Calculated properties

compound	space group	method	remark	bulk elastic modulus [GPa]
RbScGeBr2Cl4	C2	DFT-PBEsol	-	15
tetragonal Ti2Pt2GeSi	P-4m2	DFT-PBEsol	-	174
cubic CrMnCoSi	F-43m	DFT-r2SCAN	doubtful: the run may have ended in a false, metastable or unconverged electronic or spin state	186
tetragonal TaNbMoRh	P4mm	PET-OMat-S (machine-learned potential)	-	214
trigonal HfTi3S3Se5	P3m1	HSE06+D3(BJ)	-	47
hexagonal KCdP	P6_3/mmc	GAM	-	27
hexagonal CaCd5	P6/mmm	DFT-PBEsol	-	55
trigonal MgCd2Te3	P-3m1	DFT-PBEsol	-	54
HfNb3AuIn	P1	DFT-PBEsol	-	156
orthorhombic VPd2Zn	Fmmm	DFT-PBEsol	-	179
tetragonal CaTiCu2Ge	I-4m2	HISS	-	85
rhombohedral NaLi2BiBr6	R3	PET-OMat-S (machine-learned potential)	-	18
CaP2N4	Cc	PET-OMat-S (machine-learned potential)	-	105
hexagonal CaAgP	P6_3/mmc	DFT-r2SCAN	-	68
SrCa3Pt	Pm-3m	PET-OMAD-S (machine-learned potential)	-	32
rhombohedral LaH2Br	R-3m	rVV10	-	36
monoclinic Cd4Hg2Se2TeS3	C2	SevenNet-0+D3(BJ) (machine-learned potential)	-	50
La2O2Te	P-3m1	DFT-PBEsol	-	89
tetragonal ordered GaP0.6Sb0.4	I-4m2	DFT-r2SCAN	-	70
rhombohedral Zr2ZnN	R-3m	PET-OMat-S (machine-learned potential)	-	117
InAl4P5	I-4	DFT-PBEsol	-	83
orthorhombic RhAl3	Cmcm	DFT-HSE06	-	140
tetragonal Ca2ZnSn	P4/mmm	DFT-PBEsol	-	40
tetragonal LiAg3I4	I-42m	PET-OMAD-S (machine-learned potential)	-	24